Simulation summary

vdW-DF-C09 run on SrCaSb (I4/mmm), under 8 GPa pressure (remark: without LO-TO splitting) finished: highest Γ-point phonon frequency = 249 cm⁻¹
SevenNet-0 (machine-learned potential) run on Sr2Sc2O5 (C2/m) (remark: without LO-TO splitting) finished: highest Γ-point phonon frequency = 587 cm⁻¹
r2SCAN run on A15 V3Pt (Pm-3n), uniaxially strained by +0.75% along [110] (remark: without LO-TO splitting) finished: highest Γ-point phonon frequency = 272 cm⁻¹
PET-OMAD-S (machine-learned potential) run on Mg6S5Se (C2/m) (remark: without LO-TO splitting) finished: highest Γ-point phonon frequency = 350 cm⁻¹